Compound, Symmetry, Functional, Result
Ir1 Ni2 Y2, C2/c, r2SCAN meta-GGA, electronic density of states N(EF) with SO coupling 0.61 per eV per atom; cohesion energy calculated with SO coupling 5.29 eV per atom
P4 Re1, Pbca, HSE06 hybrid DFT, "calculated minimum vertical gap between the valence and conduction bands 1.49 eV; calculated band-gap energy (incl. SOC) 1.39 eV; calculated direct gap Eg,dir with spin-orbit coupling included 1.43 eV"
As2 Ca2 Cs1 Rb1, P4mm, r²SCAN+rVV10 shifted to the HSE06 gap, ordinary-ray index of refraction at a wavelength of 589 nm 2.70; nc(589 nm) 2.72
Cu2 Mg1 Y3, P4/mmm, r2SCAN meta-GGA, ΔEf -0.18 eV per atom
Ca2 Mg1, P4/mmm, r2SCAN meta-GGA, hyperbolic bandwidth 0.00 eV; average interband contribution to Im(ε) in the 800–2500 nm range 19
Ca3 Sn1 Te4, Cmmm, r²SCAN+rVV10, avg. Bader vol. (Ca) 14.9 Å^3; avg. Bader vol. (Sn) 25.3 Å^3; avg. Bader vol. (Te) 46.9 Å^3
F1 H5 K2 Si1, I4mm, r2SCAN meta-GGA, avg. Bader vol. (K) 19.8 Å^3; avg. Bader vol. (Si) 4.0 Å^3; avg. Bader vol. (H) 12.1 Å^3; avg. Bader vol. (F) 15.4 Å^3
Cd3 Os1 Sc4, P4/mmm, r2SCAN meta-GGA, ρλ figure of merit along the worst transport axis 14.4 ×10⁻¹⁶ Ω m²
Br8 Na6 Ti1, R-3m, HSE06 hybrid DFT, magnitude of the largest Ti magnetic moment within atomic spheres 1.65 μ_B
Cu5 Pd6 V1, Cmmm, r2SCAN meta-GGA, ρλ figure of merit along the worst transport axis 22.8 ×10⁻¹⁶ Ω m²
C12H13NO6, P-1, r²SCAN+rVV10, electron m* at 29° relative to [10−1] 3.5 mₑ; electron m* at 3° relative to [111] 8.7 mₑ; electron m* at 13° relative to [1−11] 20 mₑ
C4H8CdCl2N8, P2_1/c, r²SCAN+rVV10, ΔEf -0.32 eV per atom